DFT results

3C-AlN, (110) slab, film thickness 7.8 Å
functional: SCAN
conduction band minimum below the vacuum level: 3.02 eV
experimental value: AlN (wurtzite, P63mc): electron affinity = 1.9 eV (298 K)

MgZnO2 (R3m), (11-20) surface, 9.7 Å film
functional: RPBE
conduction band minimum below the vacuum level: 3.31 eV

MoWS<sub>4</sub> (#6), freestanding sheet, 2-layer stack
functional: DFT (LDA)
remark: doubtful
conduction band minimum below the vacuum level: 4.19 eV

Sb2Se3 (Pnma), sheet, 2 layers
functional: HSE06+D3(BJ)
conduction band minimum below the vacuum level: 4.11 eV
experimental value: Sb2Se3 (Pnma): electron affinity = 4.15 eV

Ga<sub>3</sub>In<sub>2</sub>Sb<sub>5</sub> (#44), (100) slab, film thickness 6.7 Å
functional: WC
conduction band minimum below the vacuum level: 4.35 eV

paralaurionite (HPbOCl), freestanding sheet, 1 monolayer
functional: DFT (LDA)
conduction band minimum below the vacuum level: 2.98 eV

alpha-Sn, (110) slab, 11.5 Å layer with hydrogen surface passivation
functional: DFT (PBEsol)
conduction band minimum below the vacuum level: 4.10 eV

beta-Si<sub>3</sub>N<sub>4</sub> (#176), (0001) slab, film thickness 4.4 Å
functional: PBE+D3
conduction band minimum below the vacuum level: 4.41 eV
experimental value: Si3N4 (amorphous): electron affinity = 2.1 eV